First-principles data

HSE06 on r²SCAN geometries gives a Ga atom (bonded to 4 O; 3.54 Å from the defect) at interstitial H (charge -1; as a hydroxyl; nearest metals Ga at 2.2 Å, Ga at 2.3 Å, Ga at 2.6 Å, Zn at 2.7 Å and Ga at 2.8 Å) in amorphous InGaZnO4 cooled from the melt at 270 K/ps (remark: such values missed their lab check; a learned potential made the glass; metals trap two of the electrons, and in HSE06 such forms are almost never as stable as charge +1; includes a lasting rearrangement of the glass) a nuclear quadrupole coupling constant C_Q of ⁷¹Ga of 12.0 MHz.

HSE06-D3(BJ)//r²SCAN+rVV10 predicts that the reaction N-H* + SiH3(NiPr2) → N-SiH3* + HNiPr2 (SiH3(NiPr2) = (diisopropylamino)silane) on non-crystalline Si3N4 with 4.3 surface NH2 and 4.3 surface NH per square nanometer (A = 1.16 nm² per cell) (remark: not checked against measurements; its edge-sharing tetrahedra may be unusually reactive; one patch of a glass that a learned potential made; the slab has a lower form) has an adsorbed-product state energy with respect to the isolated reactants of -1.07 eV, a reaction energy from the separated reactants to the separated products of -0.60 eV and a desorption energy of the gaseous by-product of 0.47 eV.

HSE06-D3(BJ)//r²SCAN+rVV10 predicts that the etch step (*Si)SiHF2 + HCl(g) → *SiH + SiHClF2(g) (HCl breaking the last Si-Si back bond) on slab of Si(111) whose top-layer atoms are each capped with one H (simulation cell of 1.15 nm²) (remark: its k-points omit Γ, so the gap may be too wide) has a slab LUMO energy vs. vacuum after reaction, with any gas-phase product removed of -3.47 eV.

HSE06-D3(BJ)//r²SCAN+rVV10 predicts that the reaction O-H* + (O)2AlCl* → (O)3Al* + HCl (later ligand exchange; following O-H* + AlCl3 → O-AlCl2* + HCl and then O-H* + O-AlCl2* → (O)2AlCl* + HCl; the grafted Al is bonded to two O and one OH of the surface) on amorphous SiO2 surface with an OH density of 4.1 nm⁻² (A = 1.45 nm² per surface cell) (remark: not checked against measurements; one patch of a glass that a learned potential made) has a net reaction energy to the desorbed, separated products of 1.47 eV, a ΔE_rxn (separated products, best site found) of 1.39 eV, a ΔEr to the adsorbed product state, prior to desorption of 1.04 eV and a desorption energy of the gaseous product of 0.43 eV.

transition-state theory on ωB97M-V//r²SCAN+rVV10 predicts that MoO2Cl2 adsorbed on a full inhibitor layer of acetic acid (bound by AcOH + OH* → C2H3O2* + H2O; 5.4 per nm²), less one molecule per cell, on amorphous Al2O3 surface with an OH density of 7.2 nm⁻² (1.11 nm² slab cell, gas phase at 10 Pa) (remark: not checked against measurements; one patch of a glass that a learned potential made; the reference layer relaxed to a lower form; the slab has a lower form; with estimated vibrations) has a log10 θeq of the intact molecule at 400 °C, neglecting reactions of -4.8.

r²SCAN+rVV10 with HSE06 band edges predicts that Sc on W's site in 2H-WS2 (space group P63/mmc) (remark: less sure for a partly filled d or f shell; this method missed its lab check) has a (−/0) CTL above the VBM of 0.12 eV, a (−/0) CTL below the CBM of 1.46 eV, a (2−/−) CTL above the VBM of 1.00 eV and a (2−/−) CTL below the CBM of 0.58 eV.

DFT-PBEsol gives yttrium-doped ZrO2 in the polar Pca2_1 phase, Y on 6.25% of cation sites with compensating V_O on 1.56% of O sites ((111) film, +2% biaxial strain, one Zr30Y2O63 SQS) (remark: not checked against measurements) an average clamped static dielectric constant of 30.8, an out-of-plane static dielectric constant at fixed strain of 29.7, a one third of the trace of the optical dielectric tensor of 5.40, a κ along the long axis a (static, fixed strain) of 23.8, a constant-strain static dielectric constant, b-axis component of 32.2 and an εc at fixed strain (static, polar axis) of 36.3.

PW6B95-D3(BJ)//ωB97X-D3(BJ) predicts that Co(CH2CHCH2)(CO)3 + SiH3N(CH3)2 → Co(N(CH3)2)(CO)3 + SiH3CH2CHCH2 (ligand exchange, gas phase) (remark: not checked against measurements; part of the path wasn't followed, so the barrier may be higher) has an enthalpy change from the separated reactants to the singlet activated complex at 298 K of 172.5 kJ/mol.

r²SCAN-D4//ωB97X-D3(BJ) predicts that the dissociative attachment process e + WF3Cl → F⁻ + WF2Cl in the gas phase (remark: not checked against measurements; a ground state's spin is unsure) has a thermochemical threshold at 0 K of 2.02 eV.

LAK on r²SCAN geometries predicts that a Ga atom (neighbours O at 1.86, 1.89, 1.95, 1.95 and 1.99 Å; nearest metal Ga at 2.81 Å; 4.81 Å from the defect) at an O vacancy (charge +1; the missing O was bonded to 2 Ga and 1 Zn; nearest metals Zn at 1.9 Å, Ga at 2.1 Å, Ga at 2.3 Å, Ga at 3.5 Å and Zn at 3.8 Å) in amorphous Ga-Zn oxide (Ga:Zn = 2:1) (remark: not checked against measurements; a learned potential made the glass; the isotropic part lacks core polarization; this form is never the stable one in HSE06) has a Fermi contact term of the ⁶⁹Ga nucleus of 39.6 MHz, a smallest-magnitude ⁶⁹Ga A-tensor principal value of 36.9 MHz, a ⁶⁹Ga hyperfine tensor eigenvalue of second-largest magnitude of 37.2 MHz and a gallium-69 principal hyperfine parameter A of largest magnitude of 44.8 MHz.

ωB97M-V/SMD//B3LYP-D4 predicts that the first transition state in the aqueous cleavage of the Si-H bond of SiH(SiH3)2-H (a cluster model of silicon) by two HF (3 further explicit waters, etchant at 1 mol/L, its parts already together, associative path; at this point: Si-F forms and 4 H transfers) has a Wiberg bond index (WBI) for the Si-H bond to the departing group of 0.66, an intrinsic atomic orbital (IAO) charge on the Si center of 0.43 e, a leaving-hydrogen IAO charge of -0.29 e and a Si-F WBO (bond being formed) of 0.29.

hybrid DFT (HSE06) predicts that a Mg interstitial (Mg(i)) in ferroelectric orthorhombic zirconium dioxide has a dNN(Mg–O) at q = +2 of 1.89 Å and a dNN(Mg–O) at q = 0 of 1.92 Å.

ωB97M-V//ωB97X-D3(BJ) gives dissociative electron attachment to gas-phase Al(OAc)3 yielding rearranged Al(OAc)2⁻ and OAc (remark: not checked against measurements) a thermochemical threshold at 0 K of 4.88 eV.

r²SCAN+rVV10 gives Ba-doped antipolar orthorhombic Pbca Hf0.5Zr0.5O2 with 3.12% Ba on the cation sites and 1.56% charge-compensating O vacancies on the O sites (zero external stress, random alloy modelled by one Zr16Hf15BaO63 SQS) (remark: not checked against measurements) a shortest edge length of the pseudo-cubic unit cell of 5.016 Å, a pseudocubic lattice parameter bpc, with apc ≤ bpc ≤ cpc of 5.099 Å and a longest pseudocubic lattice parameter of 5.264 Å.

ωB97M-V/SMD//B3LYP-D4 gives the transition state in the aqueous cleavage of the Ge-Si bond of GeH2(SiH3)-SiH3 (a cluster model of SiGe) by HF with HCl (3 further explicit waters, etchant at 1 mol/L, its parts already together, direct path with no adduct; at this point: Ge-F forms, Ge-Si breaks and 3 H transfers) a Wiberg bond index (WBI) for the Ge-Si bond to the departing group of 0.51, an intrinsic atomic orbital (IAO) charge on the Ge center of 0.28 e, a leaving-silicon IAO charge of 0.53 e and a Ge-F WBO (bond being formed) of 0.06.

r²SCAN+rVV10 predicts that Ti(OMe)4 adsorbed on Ir(111), with a quarter layer of O in fcc hollows (2×2) (adsorbed without dissociation, 0.98/nm²) (remark: a bond of the surface opens) has a Bader charge on the adsorbate (net, positive for electron loss) of 0.13 e and a change in work function on adsorption (ΔΦ) of -1.46 eV.

ωB97M-V//PBE0-D3(BJ) gives gaseous Ru(dmae)3 (dmae: 2-dimethylaminoethoxo) a spin multiplicity of the ground state of 2.

r²SCAN+rVV10 predicts that B4 GaN with 2.08% As occupancy of the anion site (fully relaxed Ga48N47As supercell, single-domain) has a frozen-ion piezoelectric constant e33 of -0.87 C/m², an e33 − e33^(0), with e33^(0) the clamped-ion term of 1.62 C/m² and a C33 at fixed internal atomic coordinates of 455 GPa.

harmonic transition-state theory on rev-vdW-DF2 gives the Al-terminated γ-TiAl(110) surface reaction TiF4* + Al(CH3CH(CH2)CH3)3* → TiF3* + Al(CH3CH(CH2)CH3)3F* (remark: this method missed its lab check on barriers; a lower path, on which other bonds change too, may exist; a much lower path may exist; further bonds break past the saddle) a 200 °C forward rate constant per site at unit coverages, log10(k/s⁻¹) of -8.3, a 300 °C forward rate constant per site at unit coverages, log10(k/s⁻¹) of -4.3, a 400 °C forward rate constant per site at unit coverages, log10(k/s⁻¹) of -1.5 and a log₁₀(k_−1/s⁻¹), reverse step, per site with θ = 1 for each reacting adsorbate, T = 300 °C of -3.8.

harmonic transition-state theory on optB88-vdW//rev-vdW-DF2 gives Al(CH3)Cl2* → AlCl2* + CH3* on Al-terminated Al3Ta(110) (remark: the same calculation in rev-vdW-DF2 missed its lab check on barriers; the saddle has no imaginary mode on a rigid slab) a log10 kf(200 °C) in s⁻¹ of 3.3, a log10 kf(300 °C) in s⁻¹ of 4.9, a log10 kf(400 °C) in s⁻¹ of 6.1, a log₁₀(k_−1/s⁻¹), reverse step, per site with θ = 1 for each reacting adsorbate, T = 300 °C of 9.7 and a log10 of the reactive sticking coefficient at 300 °C of 0.0.

binary-encounter-Bethe (BEB) theory on Hartree-Fock orbitals with an ωB97M-V threshold predicts that gaseous ScCl3(OMe2) (name: trichloro(dimethyl ether)scandium) (remark: not checked against measurements; Hartree-Fock's electronic state may differ from DFT's) has a total electron impact ionisation cross-section at 12 eV of 0.140 Å², a total electron impact ionisation cross-section at 15 eV of 2.23 Å², a total electron impact ionisation cross-section at 20 eV of 6.51 Å², a total electron impact ionisation cross-section at 30 eV of 12.6 Å², a total electron impact ionisation cross-section at 50 eV of 17.7 Å² and a total electron impact ionisation cross-section at 70 eV of 18.8 Å².

optB88-vdW//rev-vdW-DF2 predicts that *TiCl4 + *AlH3 → *AlH3Cl + *TiCl3 on Al-terminated Al3Ti(110) (remark: this method puts whole depositions too far uphill) has a ΔrE for separately adsorbed species of 0.29 eV.

harmonic transition-state theory on r²SCAN+rVV10//rev-vdW-DF2 predicts that CHCHO(a) → C2H2(a) + O(a) on the Mo(110) facet (remark: the same calculation in rev-vdW-DF2 missed its lab check on barriers) has a log10 kf(200 °C) in s⁻¹ of 13.0, a log10 kf(300 °C) in s⁻¹ of 13.1, a log10 kf(400 °C) in s⁻¹ of 13.1 and a log₁₀(k_−1/s⁻¹), reverse step, per site with θ = 1 for each reacting adsorbate, T = 300 °C of -9.6.

HSE06 on r²SCAN geometries predicts that an extra Zn atom in amorphous Si3N4 (Fermi level at mid-gap) (remark: not checked against measurements; a learned potential made the glass; no lower charge was tried; the guest binds to a flaw of the glass in some cells) has an equilibrium charge state of 0.00 e.